DFT results

With r²SCAN ΔSCF on r²SCAN+rVV10 geometries, we obtain for a surface N atom (bonded to 3 Si, and to Zn of the adsorbate; 1.7 Å below the adsorbate-free surface's top heavy atom) beside reacted ZnEt2 (split into C2H5Zn (on N and Si) and C2H5 (on Si)) on adsorbate-free β-Si3N4(0001) (adsorbed at a surface density of 0.67 × 10¹⁴ per cm²) (remark: its lab check passed, but had no case like this; the surface is metastable, as it has a lower form; other products may be lower) a core-level N 1s binding energy (from the vacuum level of the adsorbate-free surface, calibrated to one measured line) of 402.76 eV, a core-level N 1s binding-energy shift (relative to the substrate's own line) of 0.12 eV, an initial-state part of the N 1s shift (relative to the substrate's own line) of 0.25 eV and a final-state (screening) part of the N 1s shift (relative to the substrate's own line) of -0.13 eV.